the potassium thallium copper bromide KTlCuBr4 in P2_1/m was studied in r2SCAN+rVV10, where its electron effective mass for density of states calculations equals 4.3 m0, its electron effective density of states (Nc) at 300 K equals 2.3e+20 per cm³, its E(next same-spin CB) − E(lowest CB) equals 0.00 eV, its hole effective mass m_p* equals 3.4 m0, its hole density-of-states effective mass equals 4.3 m0 and its effective density of states at the valence band edge at 300 K equals 2.3e+20 per cm³.

Within r2SCAN meta-GGA, RbLi2O3H3 in P2_1/m is found to have an electron effective mass for density of states calculations of 0.52 m0, an electron effective density of states (Nc) at 300 K of 9.4e+18 per cm³, a ΔE to next CB of 1.60 eV, a hole effective mass m_p* of 6.1 m0, a hole density-of-states effective mass of 6.1 m0 and an effective density of states at the valence band edge at 300 K of 3.8e+20 per cm³.

the potassium sodium beryllium oxide K2Na4Be2O5 in P4_2/mnm was studied in r2SCAN meta-GGA, where its electron effective mass for density of states calculations equals 0.45 m0, its electron effective density of states (Nc) at 300 K equals 7.5e+18 per cm³, its ΔE to next CB equals 1.28 eV, its hole effective mass m_p* equals 9.0 m0, its hole density-of-states effective mass equals 21 m0 and its effective density of states at the valence band edge at 300 K equals 2.4e+21 per cm³.

C15H14BrNO3 in P-1 was studied in r2SCAN+rVV10, where its electron effective mass for density of states calculations equals 7.8 m0, its electron effective density of states (Nc) at 300 K equals 5.4e+20 per cm³, its ΔE to next CB equals 0.20 eV, its hole effective mass m_p* equals 14 m0, its hole density-of-states effective mass equals 11 m0 and its effective density of states at the valence band edge at 300 K equals 8.9e+20 per cm³.

Within r2SCAN meta-GGA, the rubidium potassium zinc hydride RbK2ZnH5 in I4/mcm is found to have an electron effective mass for density of states calculations of 1.7 m0, an electron effective density of states (Nc) at 300 K of 5.6e+19 per cm³, a ΔE to next CB of 0.00 eV, a hole effective mass m_p* of 1.7 m0, a hole density-of-states effective mass of 1.8 m0 and an effective density of states at the valence band edge at 300 K of 5.9e+19 per cm³.

C10H19N2O5P in P-1 was studied in r2SCAN+rVV10, where its electron effective mass for density of states calculations equals 11 m0, its electron effective density of states (Nc) at 300 K equals 9.4e+20 per cm³, its ΔE to next CB equals 0.13 eV, its hole effective mass m_p* equals 11 m0, its hole density-of-states effective mass equals 7.2 m0 and its effective density of states at the valence band edge at 300 K equals 4.8e+20 per cm³.

Within r2SCAN+rVV10, H3O4SCl in Pnma is found to have an electron effective mass for density of states calculations of 1.6 m0, an electron effective density of states (Nc) at 300 K of 5e+19 per cm³, a ΔE to next CB of 0.07 eV, a hole effective mass m_p* of 5.7 m0, a hole density-of-states effective mass of 5.8 m0 and an effective density of states at the valence band edge at 300 K of 3.5e+20 per cm³.

Within r2SCAN meta-GGA, the lutetium copper sulfide LuCu3S3 in R-3 is found to have an electron effective mass for density of states calculations of 0.96 m0, an electron effective density of states (Nc) at 300 K of 2.4e+19 per cm³, a ΔE to next CB of 0.31 eV, a hole effective mass m_p* of 0.70 m0, a hole density-of-states effective mass of 1.3 m0 and an effective density of states at the valence band edge at 300 K of 3.7e+19 per cm³.

NdSeCl in Pnma was studied in r2SCAN+rVV10, where its electron effective mass for density of states calculations equals 2.8 m0, its electron effective density of states (Nc) at 300 K equals 1.2e+20 per cm³, its ΔE to next CB equals 0.07 eV, its hole effective mass m_p* equals 0.52 m0, its hole density-of-states effective mass equals 1.4 m0 and its effective density of states at the valence band edge at 300 K equals 4.1e+19 per cm³.

Within r2SCAN meta-GGA, the potassium indium molybdenum oxide KInMo2O8 in Pnma is found to have an electron effective mass for density of states calculations of 11 m0, an electron effective density of states (Nc) at 300 K of 8.6e+20 per cm³, a ΔE to next CB of 0.00 eV, a hole effective mass m_p* of 5.6 m0, a hole density-of-states effective mass of 9.0 m0 and an effective density of states at the valence band edge at 300 K of 6.8e+20 per cm³.

Within r2SCAN meta-GGA, ZnTeO3 in Pbca is found to have an electron effective mass for density of states calculations of 4.3 m0, an electron effective density of states (Nc) at 300 K of 2.2e+20 per cm³, a ΔE to next CB of 0.00 eV, a hole effective mass m_p* of 3.0 m0, a hole density-of-states effective mass of 6.6 m0 and an effective density of states at the valence band edge at 300 K of 4.3e+20 per cm³.

Within r2SCAN+rVV10, Mg(NH3)2Br2 in Pnma is found to have an electron effective mass for density of states calculations of 0.35 m0, an electron effective density of states (Nc) at 300 K of 5.3e+18 per cm³, a ΔE to next CB of 1.25 eV, a hole effective mass m_p* of 1.7 m0, a hole density-of-states effective mass of 1.6 m0 and an effective density of states at the valence band edge at 300 K of 5.1e+19 per cm³.

Within r2SCAN+rVV10, RbCsSiTe2Se in C2/m is found to have an electron effective mass for density of states calculations of 1.1 m0, an electron effective density of states (Nc) at 300 K of 2.7e+19 per cm³, a ΔE to next CB of 0.69 eV, a hole effective mass m_p* of 1.9 m0, a hole density-of-states effective mass of 3.5 m0 and an effective density of states at the valence band edge at 300 K of 1.7e+20 per cm³.

Within r2SCAN+rVV10, the magnesium tin selenide Mg3SnSe4 in I-42m is found to have an electron effective mass for density of states calculations of 0.97 m0, an electron effective density of states (Nc) at 300 K of 2.4e+19 per cm³, a ΔE to next CB of 0.00 eV, a hole effective mass m_p* of 0.84 m0, a hole density-of-states effective mass of 3.8 m0 and an effective density of states at the valence band edge at 300 K of 1.9e+20 per cm³.

C15H15AsMoO3Si in P-1 was studied in r2SCAN+rVV10, where its electron effective mass for density of states calculations equals 8.5 m0, its electron effective density of states (Nc) at 300 K equals 6.2e+20 per cm³, its ΔE to next CB equals 0.08 eV, its hole effective mass m_p* equals 25 m0, its hole density-of-states effective mass equals 11 m0 and its effective density of states at the valence band edge at 300 K equals 9.7e+20 per cm³.

CsIF6 in R-3 was studied in r2SCAN meta-GGA, where its electron effective mass for density of states calculations equals 6.9 m0, its electron effective density of states (Nc) at 300 K equals 4.6e+20 per cm³, its ΔE to next CB equals 0.11 eV, its hole effective mass m_p* equals 17 m0, its hole density-of-states effective mass equals 26 m0 and its effective density of states at the valence band edge at 300 K equals 3.4e+21 per cm³.

the mercury zinc selenide HgZnSe2 in Pnma was studied in r2SCAN+rVV10, where its electron effective mass for density of states calculations equals 0.16 m0, its electron effective density of states (Nc) at 300 K equals 1.6e+18 per cm³, its ΔE to next CB equals 1.02 eV, its hole effective mass m_p* equals 0.36 m0, its hole density-of-states effective mass equals 0.71 m0 and its effective density of states at the valence band edge at 300 K equals 1.5e+19 per cm³.

Within r2SCAN+rVV10, the potassium lanthanum titanium sulfide KLaTiS4 in P2_1/m is found to have an electron effective mass for density of states calculations of 3.4 m0, an electron effective density of states (Nc) at 300 K of 1.6e+20 per cm³, a ΔE to next CB of 0.07 eV, a hole effective mass m_p* of 1.3 m0, a hole density-of-states effective mass of 2.8 m0 and an effective density of states at the valence band edge at 300 K of 1.2e+20 per cm³.

trisodium niobate in C2/m was studied in r2SCAN meta-GGA, where its electron effective mass for density of states calculations equals 5.1 m0, its electron effective density of states (Nc) at 300 K equals 2.9e+20 per cm³, its ΔE to next CB equals 0.02 eV, its hole effective mass m_p* equals 13 m0, its hole density-of-states effective mass equals 13 m0 and its effective density of states at the valence band edge at 300 K equals 1.2e+21 per cm³.

the lanthanum palladium gallium oxide La3PdGa5O14 in P321 was studied in r2SCAN meta-GGA, where its electron effective mass for density of states calculations equals 14 m0, its electron effective density of states (Nc) at 300 K equals 1.3e+21 per cm³, its ΔE to next CB equals 0.01 eV, its hole effective mass m_p* equals 5.6 m0, its hole density-of-states effective mass equals 11 m0 and its effective density of states at the valence band edge at 300 K equals 9e+20 per cm³.

the barium terbium indium sulfide Ba3TbInS6 in R-3c was studied in r2SCAN+rVV10, where its electron effective mass for density of states calculations equals 0.67 m0, its electron effective density of states (Nc) at 300 K equals 1.4e+19 per cm³, its ΔE to next CB equals 0.20 eV, its hole effective mass m_p* equals 1.8 m0, its hole density-of-states effective mass equals 4.7 m0 and its effective density of states at the valence band edge at 300 K equals 2.6e+20 per cm³.

the strontium yttrium copper selenide SrYCuSe3 in P2_1/m was studied in r2SCAN+rVV10, where its electron effective mass for density of states calculations equals 1.2 m0, its electron effective density of states (Nc) at 300 K equals 3.5e+19 per cm³, its ΔE to next CB equals 0.56 eV, its hole effective mass m_p* equals 1.2 m0, its hole density-of-states effective mass equals 3.4 m0 and its effective density of states at the valence band edge at 300 K equals 1.6e+20 per cm³.

NbZrFeCaO7 in Cc was studied in r2SCAN+U, where its electron effective mass for density of states calculations equals 17 m0, its electron effective density of states (Nc) at 300 K equals 1.8e+21 per cm³, its E(next same-spin CB) − E(lowest CB) equals 0.00 eV, its hole effective mass m_p* equals 2.8 m0, its hole density-of-states effective mass equals 5.5 m0 and its effective density of states at the valence band edge at 300 K equals 3.2e+20 per cm³.

the thallium scandium chromium selenide Tl3Sc2CrSe6 in C2/m was studied in r2SCAN+rVV10, where its electron effective mass for density of states calculations equals 3.6 m0, its electron effective density of states (Nc) at 300 K equals 1.7e+20 per cm³, its E(next same-spin CB) − E(lowest CB) equals 0.05 eV, its hole effective mass m_p* equals 0.28 m0, its hole density-of-states effective mass equals 0.34 m0 and its effective density of states at the valence band edge at 300 K equals 4.9e+18 per cm³.

divanadium trioxide in Iba2 was studied in r2SCAN+U, where its electron effective mass for density of states calculations equals 2.4 m0, its electron effective density of states (Nc) at 300 K equals 9.2e+19 per cm³, its E(next same-spin CB) − E(lowest CB) equals 0.17 eV, its hole effective mass m_p* equals 28 m0, its hole density-of-states effective mass equals 20 m0 and its effective density of states at the valence band edge at 300 K equals 2.2e+21 per cm³.

the lithium tantalum selenide LiTaSe3 in C2 was studied in r2SCAN meta-GGA, where its electron effective mass for density of states calculations equals 1.4 m0, its electron effective density of states (Nc) at 300 K equals 4.3e+19 per cm³, its ΔE to next CB equals 0.18 eV, its hole effective mass m_p* equals 1.1 m0, its hole density-of-states effective mass equals 4.0 m0 and its effective density of states at the valence band edge at 300 K equals 2e+20 per cm³.

AmAt2·2H2O in C2/c was studied in r2SCAN meta-GGA, where its electron effective mass for density of states calculations equals 0.12 m0, its electron effective density of states (Nc) at 300 K equals 1.1e+18 per cm³, its E(next same-spin CB) − E(lowest CB) equals 1.31 eV, its energy of the opposite-spin conduction band minimum above the CBM equals 0.44 eV, its hole density-of-states effective mass equals 18 m0 and its effective density of states at the valence band edge at 300 K equals 2e+21 per cm³.

Within r2SCAN meta-GGA, RbAsBrF3 in P-1 is found to have an electron effective mass for density of states calculations of 2.9 m0, an electron effective density of states (Nc) at 300 K of 1.2e+20 per cm³, a ΔE to next CB of 0.12 eV, a hole effective mass m_p* of 8.0 m0, a hole density-of-states effective mass of 11 m0 and an effective density of states at the valence band edge at 300 K of 9.2e+20 per cm³.

the potassium yttrium actinium oxide K4YAc3O8 in R-3m was studied in r2SCAN meta-GGA, where its electron effective mass for density of states calculations equals 0.44 m0, its electron effective density of states (Nc) at 300 K equals 7.3e+18 per cm³, its ΔE to next CB equals 0.22 eV, its hole effective mass m_p* equals 1.7 m0, its hole density-of-states effective mass equals 3.1 m0 and its effective density of states at the valence band edge at 300 K equals 1.4e+20 per cm³.

Within r2SCAN meta-GGA, PtSiS in Pca2_1 is found to have an electron effective mass for density of states calculations of 0.74 m0, an electron effective density of states (Nc) at 300 K of 1.6e+19 per cm³, a ΔE to next CB of 0.40 eV, a hole effective mass m_p* of 0.46 m0, a hole density-of-states effective mass of 1.3 m0 and an effective density of states at the valence band edge at 300 K of 3.8e+19 per cm³.

γ-UNa2F6 was studied in r2SCAN+U, where its electron effective mass for density of states calculations equals 37 m0, its electron effective density of states (Nc) at 300 K equals 5.7e+21 per cm³, its E(next same-spin CB) − E(lowest CB) equals 0.05 eV, its hole density-of-states effective mass equals 39 m0, its effective density of states at the valence band edge at 300 K equals 6e+21 per cm³ and its energy separation to the next valence band of the same spin equals 0.19 eV.

lithium scandium diphosphate in P2_1 was studied in r2SCAN meta-GGA, where its electron effective mass for density of states calculations equals 4.6 m0, its electron effective density of states (Nc) at 300 K equals 2.4e+20 per cm³, its ΔE to next CB equals 0.06 eV, its hole effective mass m_p* equals 8.2 m0, its hole density-of-states effective mass equals 12 m0 and its effective density of states at the valence band edge at 300 K equals 1e+21 per cm³.